First-principles data

compound	symmetry	case	theory	remark	result	observed
(100)-oriented Hf3Zr2Mn surface	Cmmm, #65	7.3 Å film	rev-vdW-DF2	-	work function 4.34 eV	-
AgZn2AlS4	I-42m, #121	-	LDA	-	calculated band gap 1.84 eV	-
(010)-oriented Ag2Al surface	P21/m, #11	6.0 Å film	PET-OMat-S (machine-learned potential)	-	surface energy 0.84 J/m²	-
TaCo6Al5	Cmmm, #65	-	PBEsol	-	lattice constant a 4.067 Å; lattice constant b 12.18 Å; lattice constant c 5.717 Å; density 7.852 g/cm³; mean distance to the nearest neighbour 2.468 Å; shortest distance between two atoms 2.463 Å	-
SnNi2Se3	P-3m1, #164	-	r2SCAN	-	elastic constant C33 72.66 GPa; elastic constant C44 30.21 GPa; Poisson's ratio (Hill average) 0.308; longitudinal speed of sound in a polycrystal 3.812 km/s; transverse speed of sound in a polycrystal 2.006 km/s; elastic Debye temperature 249.9 K	-
(010)-oriented AgH3NBr surface	P21/m, #11	8.9 Å film	HISS	-	calculated smallest direct gap 4.291 eV	-
stannite Cu2ZnSiS4	I-42m	Te substituting for S, 1 in 16	PBEsol	-	calculated widest gap near the Fermi level 0.888 eV; calculated gap between filled and empty levels 0.888 eV	undoped Cu2ZnSiS4 (α, orthorhombic): band gap 3.25 eV
La2PdZnAs2O2	P-4m2, #115	S_As defect, 1 in 8	rVV10+U	-	density of states within about 0.4 eV of the Fermi level 0.315 states/eV per atom	-
BaAgCuSb2	P4/nmm, #129	V_Sb (q = 0) defect (4-fold site), 30-atom cell	HSE06	-	density of states within about 0.4 eV of the Fermi level 0.268 states/eV per atom	-
Pd2AuSn4	C2/m	(110) surface, 11.2 Å film	SG4	doubtful: it includes the strain energy of another functional's geometry	surface energy 0.79 J/m²	-
CuCoGaO4	Imma	Pb substituting for Co, 1 in 4	r2SCAN	not the ground state; doubtful	substitution energy 1.02 eV	-
PdNiCu2	R-3m	(11-20) surface, 5.2 Å film	HSE06	-	density of states within about 0.2 eV of the Fermi level 0.210 states/eV per atom; spin polarisation near the Fermi level 12.59 %; largest spin moment on one atom 1.099 μB	-